{"formula": "Cu8Sn", "sg": "I4/mmm", "case": "(110) surface, 11.0 Å film", "xc": "r²SCAN", "work function [eV]": 4.52}
{"formula": "MoRh4", "sg": "I4/m", "case": "(110) surface, 8.5 Å film", "xc": "HSE12", "work function [eV]": 4.45}
{"formula": "MgRh2Zn2 (100)", "sg": "P4/mbm, #127", "case": "slab thickness = 6.9 Å", "xc": "GGA-PBEsol", "work function [eV]": 4.43}
{"formula": "Mg2PdBi (110)", "sg": "P4/mmm, #123", "case": "slab thickness = 9.3 Å", "xc": "r2SCAN+SOC", "work function [eV]": 3.96}
{"formula": "Y5SiSe5 (100)", "sg": "C2/m, #12", "case": "slab thickness = 18.2 Å", "xc": "DFT-LDA", "work function [eV]": 3.71}
{"formula": "Fr2Ni3Te4 (110)", "sg": "Fmmm, #69", "case": "slab thickness = 8.6 Å", "xc": "GGA-PBEsol", "work function [eV]": 3.48}
{"formula": "Mg6Ir2Rh (0001)", "sg": "P-3m1, #164", "case": "slab thickness = 8.4 Å", "xc": "vdW-DF2", "work function [eV]": 3.48}
{"formula": "Ni2AgSi", "case": "(110)-oriented film, ca. 8 Å thick, in the ordered crystal's own setting, outermost Ag sites occupied by Au", "xc": "r²SCAN", "work function [eV]": 4.82}
{"formula": "NbRh", "sg": "P4/mmm", "case": "(101) surface, 4.6 Å film", "xc": "GGA-PBEsol", "remark": "doubtful: the cells may differ in a second way, such as a distortion that only some of them made, so their differences needn't come from the stated change", "work function [eV]": 4.71}
{"formula": "TaSn2Se6", "case": "Se_{Sn}^0 center in a sheet, 27 atoms/cell", "xc": "GGA-PBEsol", "work function [eV]": 5.12}
{"formula": "PtAg", "sg": "R-3m", "case": "(10-11) surface, 9.6 Å film", "xc": "TM", "work function [eV]": 4.76}
{"formula": "SrMgZnGa2 (100)", "sg": "I-4m2, #119", "case": "slab thickness = 8.7 Å", "xc": "optB88-vdW", "work function [eV]": 3.05}
{"formula": "Co7Ni2 (10-11)", "sg": "P-31m, #162", "case": "slab thickness = 9.4 Å", "xc": "GGA-PBEsol", "work function [eV]": 4.61}
{"formula": "TiCuAl2", "sg": "R-3m", "case": "(11-20) surface, 7.1 Å film", "xc": "HSE", "work function [eV]": 3.91}
{"formula": "Fe8Si", "sg": "I4/mmm", "case": "(101) surface, 9.3 Å film", "xc": "rMS-RPBEl", "work function [eV]": 3.98}
{"formula": "CuBi", "case": "Sb_{Bi} center (11-fold site) in a sheet, substituted fraction x = 1/16", "xc": "vdW-DF3-opt1", "work function [eV]": 3.98}